Computed values

Compound, Symmetry, Method, Single-crystal elastic constant C11 [GPa], Single-crystal elastic constant C12 [GPa], Single-crystal elastic constant C13 [GPa], Single-crystal elastic constant C33 [GPa], Single-crystal elastic constant C44 [GPa]
CClN, No. 129, rVV10, 8.67, 10.70, 3.34, 65.57, 4.28